Within RPBE on rescaled PBEsol geometries, a self-supporting film (orientation (111), thickness 0.68 nm) of Pt (Fm-3m) (3-layer slab) (remark: this method missed its lab check on elements' work functions) is found to have a work function of 5.64 eV.